DFT results

A Ga atom (neighbours O at 1.85, 1.86, 1.89 and 1.89 Å; nearest metal In at 3.02 Å; 2.02 Å from the defect) at an O vacancy (charge +1; the missing O was bonded to 1 In and 2 Ga; nearest metals Ga at 1.6 Å, Ga at 2.0 Å, In at 2.5 Å, Zn at 3.4 Å and Zn at 3.5 Å) in a-In–Ga–Zn–O with cation ratio In:Ga:Zn = 2:1:2 was studied in LAK on r2SCAN geometries (remark: a learned potential made the glass; the structure isn't a minimum in HSE06; it may ionize in a larger cell; this form is never the stable one in HSE06), where its net s spin on the atom (in its PAW sphere) equals -0.002 electrons, its net p spin on the atom (in its PAW sphere) equals -0.002 electrons and its net d spin on the atom (in its PAW sphere) equals 0.004 electrons. the reaction MoN* → Mo* + N* on Mo/N-terminated β-Mo2N(001) was studied in r2SCAN+rVV10//rev-vdW-DF2 (remark: the same calculation in rev-vdW-DF2 missed its lab check; the saddle has no imaginary mode on a rigid slab; the barrier may be too low, as DFT didn't follow the whole path), where its activation barrier from the adsorbed reactant equals 1.03 eV.